Calculated properties

[DFT-PBEsol] MoP2 (C2/m), (100) surface, 7.4 Å film: electron work function = 4.71 eV